DFT results

HfMoZr2Si4 in Pmmm / DFT-PBEsol / D(E) averaged from about 0.2 eV below to about 0.2 eV above EF 0.563 states/eV per atom
VGa in Cmcm, orthorhombic / vdW-DF3-opt2 / average volume per atom 13.9 Å³/atom
LaCoNb2O7Br in P4/mmm, tetragonal / PET-OMat-S (machine-learned potential) / average volume per atom 15.5 Å³/atom
RbKCu2H4 in F-43m, cubic / DFT (LDA) / E_f -0.21 eV per atom
xenon in Im-3m, cubic, shear strain of +3.6% between the [001] and [110] directions / r2SCAN+D3(BJ) / computed energy band gap 6.89 eV [expt.: unstrained Xe (fcc, Fm-3m): band gap = 9.3 eV]
SrMg3PbN4 in Cm, monoclinic / hybrid DFT (HSE06) / computed lowest direct band-gap energy E_dir 1.360 eV
TaTi2Se6 in C2/m, monoclinic, at the lattice parameters of TaSn2Se6 / DFT-PBEsol / D(E) averaged from about 0.2 eV below to about 0.2 eV above EF 0.687 states/eV per atom / DOS spin polarization near EF 43.40 % / maximum local spin moment 0.337 μB
TiTaW4 in F-43m / SOGGA / D(E) averaged from about 0.2 eV below to about 0.2 eV above EF 0.522 states/eV per atom
TaMoO5 in Pmma / DFT-PBEsol / D(E) averaged from about 0.4 eV below to about 0.4 eV above EF 0.289 states/eV per atom
TaMn2Ga in P4/mmm, +3.6% biaxial strain in the (001) plane, other dimensions held / DFT-PBEsol (remark: doubtful) / local orbital moment on the most magnetic species 0.045 μB
Nb3Cr2Mo4 in P-3m1, on the lattice of Nb3W2Mo4 / DFT (r2SCAN) / incompressibility 180 GPa
Ni3Te4 in R-3m, rhombohedral / hybrid DFT (HSE06) / average volume per atom 20.0 Å³/atom